Calculated properties

According to harmonic transition-state theory on optB88-vdW//rev-vdW-DF2, the elementary step SiF2CH3* + * → SiFCH3* + F* on Ru(0001) (remark: the same calculation in rev-vdW-DF2 missed its lab check on barriers) has a log10 of the forward rate constant in s⁻¹ (200 °C) of 2.4, a log10 of the forward rate constant in s⁻¹ (300 °C) of 4.3, a log10 of the forward rate constant in s⁻¹ (400 °C) of 5.6 and a log10 of the backward rate constant in s⁻¹ (300 °C, per site at unit coverages) of 10.0.
At the harmonic transition-state theory on rev-vdW-DF2 level, the elementary step CH3NH2* + * → CH3* + NH2* on Mo(111) (remark: this method missed its lab check on barriers) shows a log10 of the forward rate constant in s⁻¹ (200 °C) of -2.2, a log10 of the forward rate constant in s⁻¹ (300 °C) of 0.5, a log10 of the forward rate constant in s⁻¹ (400 °C) of 2.3, a log10 of the backward rate constant in s⁻¹ (300 °C, per site at unit coverages) of -8.9 and a log10 of the reaction probability per collision from the gas (300 °C) of -5.1.
According to harmonic transition-state theory on rev-vdW-DF2, the elementary step CH3CO* + * → CH3C* + O* on Rh(111) (remark: this method missed its lab check on barriers) has a log10 of the forward rate constant in s⁻¹ (200 °C) of -1.0, a log10 of the forward rate constant in s⁻¹ (300 °C) of 1.3, a log10 of the forward rate constant in s⁻¹ (400 °C) of 3.0 and a log10 of the backward rate constant in s⁻¹ (300 °C, per site at unit coverages) of -1.6.
At the harmonic transition-state theory on optB88-vdW//rev-vdW-DF2 level, the surface reaction SiF* + H* → HF* + Si* on the Ir(211) surface (remark: the same calculation in rev-vdW-DF2 missed its lab check on barriers) shows a log10 of the forward rate constant in s⁻¹ (200 °C, per site at unit coverages) of -10.2, a log10 of the forward rate constant in s⁻¹ (300 °C, per site at unit coverages) of -6.0, a log10 of the forward rate constant in s⁻¹ (400 °C, per site at unit coverages) of -3.0 and a log10 of the backward rate constant in s⁻¹ (300 °C, per site at unit coverages) of 11.0.